Simulation summary

oxidation of the Si-C bond in the SiC-or-SiCO model cluster Si(OH)2F-CH2SiH3 by H2O2 in the presence of F⁻ in water, 3 extra explicit H2O, preassociated etchant at 1 mol/L, multistep oxidation by ωB97M-V/SMD//B3LYP-D4 (remark: this method missed its lab check; probably too high, as this functional overestimates saddles with a long O-O bond) => electronic energy of the second transition state relative to the separated reactants, C-O forms, Si-C breaks, O-O breaks and H transfer 89.9 kJ/mol